Computed values

[MACE-MPA-0 (machine-learned potential)] V4Nb3 (space group R-3m) (remark: doubtful: it relaxed to a cell whose proportions differ from the given one's by over 8%): frequency of the lowest Γ-point optical mode (negative values denote imaginary frequencies) = 129.6 1/cm
[PBEsol+D3(BJ)] Al5As4Bi (space group I-4) (remark: doubtful): CBM effective mass = 0.35 mₑ
[B3PW91] Al2CuAgO4 (space group P-6m2): computed VBM–CBM gap = 2.8 eV
[MS2] Nb3Ru (space group Pm-3n): atomic volume = 17 A^3/atom
[PBEsol+SOC] Co2Pt7 (space group P-31m): magnetic moment per atom = 0.7 μB/atom
[PET-OMat-S (machine-learned potential)] Eu2CuAu3Sn4 (space group C222): E_f = -0.5 eV atom⁻¹
[HSE06] In3GaAs2Sb2 (space group Pmm2), +1.5% (001) biaxial strain: computed E_g^dir = 0.172 eV
[r2SCAN+rVV10] C10H8As3O6Nb (space group C2): atomic volume = 13 A^3/atom